Simulation summary

r²SCAN+rVV10 predicts that rhombohedral BaPt4Si6P6 [R-3] has a formation energy of -0.76 eV per atom.

Experiment gives Dy2WO6 (C2/c) a formation enthalpy of -2866 kJ/mol (298 K). r²SCAN gives monoclinic Dy2WO6 [C2/c] a formation energy of -3.34 eV per atom.

r²SCAN predicts that fcc gallium has a formation energy of 0.14 eV per atom.

r²SCAN predicts that MgFe2As2 [P42/nmc] has a formation energy of -0.23 eV per atom.

r²SCAN gives orthorhombic KNaLiP7 [Pbca] a formation energy of -0.44 eV per atom.

r²SCAN predicts that hexagonal MgNi3Ge2 [P6/mmm] has a formation energy of -0.25 eV per atom.

r²SCAN+U gives orthorhombic Cu3PdO4 [Cmmm] a formation energy of -0.78 eV per atom.

r²SCAN predicts that orthorhombic Ca2MgPd2 [Immm] has a formation energy of -0.66 eV per atom.